Calculated properties

compound & space group & case & theory & remark & result & experimental value \\
\hline
Na$_2$YAgI$_6$ & R3 & neutral O in an interstitial position, relative to the pure elements, supercell of 30 atoms & DFT (LDA) & doubtful: it includes the strain energy of another functional's geometry & formation energy -1.34 eV & - \\
SrRuPF & P4/nmm & (100) slab, 4.0-Å-thick slab & r2SCAN+SOC & - & electron affinity 3.84 eV & - \\
TiNbV$_4$ & F-43m & - & DFT (PBEsol) & - & density of states within about 0.4 eV of the Fermi level 1.575 states/eV per atom & - \\
HfNbAg & P4/nmm & (100) surface, 8.5 Å film & r2SCAN+SOC & doubtful: it includes the strain energy of another functional's geometry & surface energy 2.04 J/m² & - \\
Ag$_{12}$In$_3$Sn & Fmmm & neutral Ag on the In site (site 1 of 2), relative to the pure elements, supercell of 32 atoms & hybrid DFT (HSE06) & doubtful: it includes the strain energy of another functional's geometry & formation energy 0.13 eV & - \\
Pb3Sn3S2Se4 & P-3m1 & (10-10) surface, 3.6 Å film & r2SCAN+rVV10 & - & theoretical smallest direct gap 0.979 eV & - \\
In$_2$TiF$_6$ & C2/m & S-for-F substitution (site 1 of 2), 1/18 substitution & DFT (r2SCAN) & doubtful: it includes the strain energy of another functional's geometry & substitution energy 4.25 eV & - \\
LiCa$_4$B$_3$N$_6$ & Im-3m & - & DFT (r2SCAN) & - & lattice constant a 7.096 Å & a = 7.105 Å (cubic) \\
Rb$_2$ZrCl$_4$Br$_2$ & C2/m & (010) slab, 7.2-Å-thick slab & DFT (LDA) & doubtful: it includes the strain energy of another functional's geometry & surface energy 0.12 J/m² & - \\
Al$_2$MoO$_6$ & P4$_2$/mnm & (100) slab, 4.5-Å-thick slab & DFT (PBEsol) & - & surface energy 1.09 J/m² & - \\
Ba$_2$AuSe & Pmmn & (100) slab, 9.1-Å-thick slab & hybrid DFT (HSE06) & - & density of states within about 0.2 eV of the Fermi level 0.507 states/eV per atom & - \\
Ba$_4$As$_2$O & I4mm & (100) slab, 7.6-Å-thick slab & MACE-MPA-0 (machine-learned potential) & - & surface energy 0.46 J/m² & - \\